Calculations on CsNaF2 (space group R-3m) (+1.5% biaxial strain in the (0001) plane, other dimensions held) with revPBE yield an energy relative to the unstrained cell of 1.432 meV/atom and a mean in-plane stress, positive in tension of 0.731 GPa. Calculations on LiNbO3-type LiTaO₃ (+1.6% [0001] uniaxial strain) with DFT (PBE) yield an energy relative to the unstrained cell of 1.744 meV/atom and a uniaxial stress, positive in tension of 3.420 GPa.